First-principles data

Calculations on Al3Ga2As5 [#8] (-1.6% uniaxial strain parallel to [100]) with GFN1-xTB (tight binding) yield a strain energy per atom of 1.677 meV atom⁻¹ and a uniaxial stress (+ tensile, − compressive) of -1.475 GPa.
Calculations on V2TiCN2 [#156] with HSE yield a calculated band gap Eg of 0.00 eV.